Task: estimate the PBE result for CrFeCuGa [P4mm, #99] (external pressure of 16 GPa).
Answer: magnetic moment 0.0 μB per atom

Task: estimate the PBE result for Mn₃SnN [R3̄m, #166] (external pressure of 4 GPa).
Answer: magnetic moment 0.0 μB per atom
In the lab, Mn3SnN (perovskite, Pm-3m) at ambient pressure shows a saturation moment per atom of 0.396 μB (ferromagnetic, per Mn atom).

Task: estimate the optB88-vdW result for MnBi₂Te₄ [R3̄m, #166].
Answer: magnetic moment 0.7 μB per atom

Q: What does WC give for Fe₄Co₃Pt [Cmmm, #65]?
A: The magnetic moment is 2.1 μB per atom.